DFT results

Mo(110) with half a monolayer of O adsorbed at three-fold hollows in a (2×1) pattern, surface Mo atom (bonded to 2 O and 10 Mo, and to N of the adsorbate; 1.1 Å below the adsorbate-free surface's top heavy atom) beside intact adsorbed Zr(NMe2)4, adsorbate coverage of 0.89 per nm² by r2SCAN+rVV10 (remark: partly dissociated, with a bond stretched by over 18%) => shortest Mo–O bond length 2.06 Å, maximum Mo–O bond length 2.15 Å, min. Mo-Mo bond distance 2.51 Å, largest bonded Mo–Mo distance 3.24 Å, substrate–adsorbate bond distance d(Mo–N) 2.45 Å
β-Si3N4(0001) (NH2: 6.0 nm⁻², NH: 6.0 nm⁻²), etch step (*N)2(*NH)SiBr + H2O(g) → (*N)2SiBr(OH)···*NH2 (H2O adding across the Si-N back bond (to *NH)), 1.50 nm² surface cell by r2SCAN+rVV10 (remark: other bonds change too; the product isn't quite the equation's) => ΔZPE of reaction, from isolated reactants to product 0.11 eV
ReO2Cl2⁺ + Cl + 2e⁻ channel in electron ionization of gaseous ReO2Cl3 by PBE0-D3(BJ)//ωB97X-D3(BJ) (remark: not checked against measurements) => Eth (thermochemical, 0 K) 10.81 eV
hydroxylated wurtzite ZnO(0001), with 5.6 bridging OH per nm², band of the bend of OH bonded to three Zn (the lower in wavenumber of 2 such; one mode per cell), 1.1 nm² cell by PBEsol (remark: such values missed their lab check in r2SCAN+rVV10; the slab has an unscreened polarization field) => harmonic vibrational wavenumber ν̃ 383 cm^-1
wurtzite GaN with Gd on 8.33% of the cation sites, (0001) film at -2% biaxial strain, one quasi-random Ga44Gd4N48 cell by r2SCAN+rVV10 => mass per unit volume 6.567 g cm⁻³, effective polar phonon frequency perpendicular to c 555 cm^-1, effective frequency of polar phonons polarised along c 521 cm^-1
TiN(001)–amorphous HfO2–TiN(001) junction with O added at an areal density of 5.2 nm⁻², Ti atom (bonded to 5 N at 2.00 to 2.13 Å and 1 F at 2.17 Å; bonded to the added F; 4.1 Å into the electrode from the electrode's outer plane) at interstitial F (2.3 Å into the electrode from the electrode's outer plane) in a stack by PBEsol ΔSCF on r2SCAN geometries (remark: atoms' shifts narrowly missed their lab check; one small model of the interface; the stack has a lower, rebuilt form; includes a wider rearrangement of the stack; atoms move off their sites; a lower structure may be missing) => binding energy of the titanium 2p3/2 core level from the Fermi energy, calibrated using one experimental line 455.41 eV, shift in the titanium 2p binding energy from its average in the interior of the electrode in the structure without the defect -0.10 eV, ΔE_init(Ti 2p) relative to the mean binding energy inside the electrode of the defect-free cell -0.06 eV, Ti 2p CLS, final-state part (ref. electrode interior mean, no defect) -0.04 eV
Ta(NH3)F4* dissociation into TaF4* + NH3* on the nitrogen-terminated (10-11) surface of ε-TaN by RPBE//rev-vdW-DF2 (remark: this method puts whole depositions too far uphill) => ΔrE for separately adsorbed species -0.48 eV
vacant O site near the boundary between non-crystalline SiO2 and non-crystalline InGaZnO4 (model 2), 1.8 Å into the amorphous SiO2 from interface 1, total charge 0, reaction: Si-Si + HCl → Si-Cl + H-Si by RPBE + transition-state theory with a kT/h prefactor (remark: one path at one site in one model; may include a change elsewhere in the stack; not checked against measurements) => log10(k_forward [s⁻¹]), ZPE included, at 125 °C 8.1, log10(k_forward [s⁻¹]), ZPE included, at 400 °C 10.3, zero-point-corrected log10 of the reverse reaction rate in s⁻¹ at 125 °C -22.8, zero-point-corrected log10 of the reverse reaction rate in s⁻¹ at 400 °C -8.0
Si, Ge–Cl defect pair (Ge_Si–Cl_i), charge +1, atom: Si with 1 Cl at 2.14 Å, 2 Si at 2.30 to 2.37 Å and 1 Ge at 2.37 Å, 2.1 Å from the defect by PBEsol ΔSCF on r2SCAN geometries (remark: such values missed their lab check; one k-point can split like atoms by about 0.3 eV; the frozen core may make Si's shifts 10 to 20% too large) => Si 2p core-electron binding energy shift (ΔCEBE) relative to the pristine lattice 0.94 eV
free-standing (101) slab of polar orthorhombic (Pca21) ZrO2 with 8 cation layers, bulk polarization along c, 1×2 supercell, OH⁻ on the positive termination and H⁺ on the negative one, each at a coverage of 1 per 74 Å² cell by r2SCAN on r2SCAN+rVV10 geometries (remark: not checked against measurements; includes the effect of the field from its faces' net charge) => surface excess energy per unit area relative to the parent crystal and gaseous H2O at 0 K, averaged over both sides 1.504 J/m², E − E_ref (ref.: bulk monoclinic P21/c with isolated H2O at 0 K) 485.1 meV per cation, E(products) − E(reactants) per pair of charges put on the faces when the bare slab takes up H2O -3.674 eV
five-coordinate site of α-AlF3(01-12), ligand transfer F* + Sn(acac)2 → acac* + SnF(acac), which hands acac to a top Al atom (originally bonded to 5 F), 1.92 nm² surface cell by ωB97M-V//r2SCAN+rVV10 (remark: r2SCAN+rVV10 missed its lab check on barriers; a higher saddle may lie on the way; a lower path may exist; the saddle covers only a later part of the step; the saddle covers only part of the step; the saddle may be that of another motion) => reverse activation energy from the adsorbed products 0.70 eV
Si2Ti [Cmcm, #63] by r2SCAN => average Bader charge of Ti 1.23 e, average Bader charge of Si -0.61 e
alpha-Ga2O3 [R-3c, #167], Ti dopant on a Ga site, atoms exchanged with reservoirs of the pure elements by r2SCAN with HSE06 band edges (remark: not checked against measurements) => formation energy with the Fermi level at midgap -4.16 eV, most stable charge state with the Fermi level at midgap 1 e
the gas-phase reaction WOI → WO + I by rev-vdW-DF2//PBE0-D3(BJ) (remark: not checked against measurements; spin-orbit coupling is treated only roughly; a ground state's spin is unsure) => reaction enthalpy ΔrH at T = 298 K 298.6 kJ mol⁻¹
an N vacancy near the interface of Si3N4 on the polar faces of Al0.25Ga0.75N, 3.9 Å into the Al0.25Ga0.75N from interface 1, the metal face, (0001), of Al0.25Ga0.75N against Si3N4, total charge +2, reaction: H in the N vacancy → the vacancy + H on a nearby anion by r2SCAN (remark: one path at one site in one model; the products have a lower arrangement; only H's modes are counted; not checked against measurements) => ΔZPE of the forward barrier for H -0.015 eV, zero-point energy correction to the forward activation energy, with deuterium -0.011 eV, zero-point contribution to the barrier of the back reaction with hydrogen -0.168 eV, ZPE correction to the reverse activation energy (D) -0.119 eV, ZPE correction to the reaction energy (H) 0.154 eV, ΔZPE of reaction for D 0.109 eV
RhF4(ads) on RhAl(110) with Al/Rh termination by optB88-vdW//rev-vdW-DF2 (remark: the same calculation in rev-vdW-DF2 missed its lab check) => adsorption energy E_ads (negative = bound) -6.87 eV, formation energy (reference species: Rh(s), HF(g), H2(g)) -2.13 eV
SiH3N(C(CH3)(NCH(CH3)2))(CH(CH3)2) on the silicon-terminated face of (111)-oriented NiSi2 by optB88-vdW//rev-vdW-DF2 (remark: the same calculation in rev-vdW-DF2 missed its lab check) => adsorption energy E_ads (negative = bound) -0.85 eV, formation energy referenced to gas-phase CH4, NH3, SiH4 and H2 5.52 eV
6-atom Re cluster on the bare α-Al2O3(0001) surface, lowest-lying isomer found, unreacted with the support by r2SCAN+rVV10 (remark: this method missed its lab check; the flat form isn't level) => −E_form per atom of the adsorbed cluster, relative to isolated adatoms (positive = stable) 3.43 eV, energy required to detach a single atom from the cluster onto the bare surface as an isolated adatom 4.97 eV, excess energy per atom relative to the bulk metal 2.84 eV, binding energy per atom relative to free atoms (positive = bound) 5.12 eV, reaction energy for dissociation into adsorbed fragments of 4 and 2 atoms 5.29 eV, reaction energy for dissociation into adsorbed fragments of 3 and 3 atoms 5.99 eV
Ni2P [P-62m] by rev-vdW-DF2 (remark: not checked against measurements) => formation energy per atom (from solid Ni and black phosphorus) -0.48 eV atom⁻¹
clean (110) surface of tungsten, reaction Hf(MeCp)2Me(OMe) → C14H19HfO* + H* (by C-H scission; Hf(MeCp)2Me(OMe) = methoxo(methyl)bis(methylcyclopentadienyl)hafnium) at a full inhibitor layer of ethanol (bound by EtOH → C2H5O* + ½ H2; 6.7 per nm²), less one molecule per cell,, 1.48 nm² supercell by r2SCAN+rVV10 (remark: the reference layer relaxed to a lower form) => partial charge of the reacting W atom at the transition state from Bader analysis 0.15 e, partial charge of the reacting C atom at the transition state from Bader analysis 0.53 e, partial charge of the reacting H atom at the transition state from Bader analysis -0.34 e
methylated amorphous SiO2 (a model of SiOCH), with 2.8 Si-CH3 and 1.4 OH per nm², bis(ethylcyclopentadienyl)ruthenium adsorbed on a full inhibitor layer of HCOOH (bound by HCOOH + OH* → CHO2* + H2O; 1.4 per nm²), 1.45 nm² cell, gas at 10 Pa by transition-state theory on r2SCAN+rVV10 (remark: not checked against measurements; one patch of a glass that a learned potential made; the slab may have a lower form; with estimated vibrations) => base-10 logarithm of the equilibrium fractional coverage of the intact adsorbate at 250 °C, without reactions -8.7
SiO2 layer on Si(111), Si dangling bond (backed by three Si, a centre of the Pb family) near the interface, distance from interface 2 into the Si: 0.8 Å by TASK (remark: one site in one model; one charge is only metastable; the same calculation in HSE06 failed its lab check) => thermodynamic charge-state transition energy (+1/0) from the top of the silicon valence band -0.28 eV
the reaction CHCHC(CHC)CHC* → CCHC(CHC)CHC* + H* on Ni(111) by optB88-vdW//rev-vdW-DF2 (remark: not checked against measurements) => ΔrE for separately adsorbed species 0.02 eV
gas-phase EI fragmentation pathway SiCl(OSiH3) + e⁻ → Si(OSiH3) + Cl⁺ + 2e⁻ by B2GP-PLYP-D3(BJ)//ωB97X-D3(BJ) (remark: not checked against measurements) => Eth (thermochemical, 0 K) 17.48 eV
H/Cu(110) with 8.4 H atoms nm⁻² adsorbed on the originally clean surface, reaction 1/2 H2(g) → H(surface), 0.72 nm² surface cell by RPBE//r2SCAN+rVV10 (remark: r2SCAN+rVV10 missed its lab check) => mean energy of reaction for building up this coverage from zero -0.03 eV, mean ΔE_rxn from 5.6 nm⁻² up to this coverage -0.07 eV
reaction CCC* → C2* + C* on Si-terminated TiSi(210) (axes b < c < a) by rev-vdW-DF2 (remark: not checked against measurements; the surface itself rearranges) => ΔrE for separately adsorbed species 0.77 eV
gas-phase reaction La(NEt2)3 + NH3 → La(NH2)(NEt2)2 + HNEt2 by transition-state theory on r2SCAN-D4//PBE0-D3(BJ) (remark: not checked against measurements; the saddle lies below the separated products; the reactants first form a complex; the barrier from the reactants' complex may be much higher) => log10 of the pseudo-first-order rate constant in s⁻¹ at 100 Pa of co-reactant and 200 °C 6.7, log10 of the pseudo-first-order rate constant in s⁻¹ at 100 Pa of co-reactant and 300 °C 6.0, log10 of the pseudo-first-order rate constant in s⁻¹ at 100 Pa of co-reactant and 400 °C 5.5
reaction [CrF(H2O)5]²⁺ ⇌ [CrF(OH)(H2O)4]⁺ + H⁺ in aqueous solution by PBE0-D3(BJ)/SMD//B3LYP-D4 with no outer waters and a literature proton hydration energy (remark: the same calculation in ωB97M-V/SMD missed its lab check; the method's mean absolute error on like measurements is 4.1 log units) => dissociation constant (pKa, 25 °C) 1.9
lanthanum-doped wurtzite AlN (8.33% of cation sites), (0001) film, +2% epitaxial strain, one Al44La4N48 SQS supercell by LDA (remark: not checked against measurements) => lattice parameter a 3.225 Å, c-axis lattice parameter 4.965 Å
cleavage of the Ge–Ge bond in the Ge cluster model GeHF2-GeH3 by aqueous HF2⁻, 3 added explicit waters, c(etchant) = 1 mol/L, along the associative path by LC-ωPBE-D3(BJ)/SMD//B3LYP-D4 (remark: this method missed its lab check; no saddle was found, so a constrained structure stands in for it) => relative Gibbs energy of TS1 (Ge-F bond forming and H transfer, 25 °C, separated reactants taken as zero) 31.0 kJ mol⁻¹
amorphous Ga-Zn oxide (Ga:Zn = 1:1), O atom (bonded to 2 Ga and 2 Zn at 1.84 to 2.46 Å), defect-free, quenched sample 1 by LAK on r2SCAN geometries (remark: such values missed their lab check; a learned potential made the glass; the sign means little, as η is near 1) => ¹⁷O quadrupole coupling C_Q (eQV_zz/h) 1.99 MHz
amorphous In-Ga-Zn-O (In:Ga:Zn = 3:1:1), Zn atom (bonded to 5 O; 3.75 Å from the defect) at an O vacancy holding one H (charge +1; as H on metal; the missing O was bonded to 2 In and 1 Zn; nearest metals In at 1.9 Å, In at 2.2 Å, Zn at 3.0 Å, Ga at 3.2 Å and In at 3.7 Å) by r2SCAN (remark: not checked against measurements; a learned potential made the glass; includes a lasting rearrangement of the glass; without the cell's charged background, about 0.2 eV higher per unit of positive charge; with the core hole its sign may differ) => initial-state Zn 1s core-level binding energy shift relative to the Zn average in the defect-free film 0.02 eV, Zn 1s binding energy shift in the initial-state approximation, relative to the same atom without the defect -0.11 eV